Computed values

loss of one H atom from adsorbed (CH3)3CNH2 to the Mo(110) surface, leaving (CH3)3CNH* and H*, at a C6H6 precoverage of 1.7 per nm², lateral cell area: 1.75 nm²; rev-vdW-DF2 (remark: this method missed its lab check on clean surfaces' barriers); forward barrier Ea,fwd, referenced to the adsorbed reactant: 0.71 eV
the reaction Ru(acac)3* + O* → Ru(CH3C(O)CHC(CH2)O)(acac)2* + OH* on Ru(0001) precovered with 5.0 O per nm², 1.59 nm² cell, acac: acetylacetonate; r2SCAN+rVV10//rev-vdW-DF2 (remark: the same calculation in rev-vdW-DF2 missed its lab check on clean surfaces' barriers; the clean surface's cell may differ in width); change in transition-state energy from the clean surface, with both energies relative to the gas: 1.02 eV